Simulation summary

formula  symmetry  system  functional  remark  result
4H-SiC  #186  P_Si-F_i associate, energetically preferred configuration in each charge state  HSE06  the pair may not be bound; not checked against measurements  formation energy change ΔE_form at the VBM for defect charge +2 and a -1.5% hydrostatic change in cell volume 166 meV; formation energy change ΔE_form at the VBM for defect charge +2 and a +1.5% hydrostatic change in cell volume -161 meV; ΔE_form (-2% biaxial strain, (001) plane, q = +2, E_F at VBM) 152 meV; ΔE_form (+2% biaxial strain, (001) plane, q = +2, E_F at VBM) 182 meV; E_form(ε = -1%) − E_form(ε = 0), uniaxial σ ∥ [100], q = +2, E_F = E_V, lowest-energy orientation 132 meV; E_form(ε = +1%) − E_form(ε = 0), uniaxial σ ∥ [100], q = +2, E_F = E_V, lowest-energy orientation 70 meV
Si  -  Ga_Si-N_Si associate, energetically preferred configuration in each charge state  HSE06  -  formation energy relative to the unstrained crystal at -1.5% hydrostatic volume strain, defect charge 0 -195 meV; formation energy relative to the unstrained crystal at +1.5% hydrostatic volume strain, defect charge 0 154 meV; ΔE_f at +2% biaxial strain in the (001) plane, lowest-energy defect orientation, q = 0 232 meV; formation enthalpy change of the defect in charge state 0 with uniaxial loading along [110] to -1% strain, preferred orientation -92 meV; formation enthalpy change of the defect in charge state 0 with uniaxial loading along [110] to +1% strain, preferred orientation 29 meV
monoclinic HfO2  #14  N_O-H_i associate, energetically preferred configuration in each charge state  HSE06  not checked against measurements  formation energy relative to the unstrained crystal at -1.5% hydrostatic volume strain, defect charge 0 22 meV; formation energy relative to the unstrained crystal at +1.5% hydrostatic volume strain, defect charge 0 -33 meV; formation enthalpy change of the defect in charge state 0 with -2% equibiaxial strain in the (001) plane 198 meV; formation enthalpy change of the defect in charge state 0 with +2% equibiaxial strain in the (001) plane -161 meV; formation energy change ΔE_form of the defect in charge state 0 (uniaxial stress ∥ [100], -1% strain) 8 meV; formation energy change ΔE_form of the defect in charge state 0 (uniaxial stress ∥ [100], +1% strain) -11 meV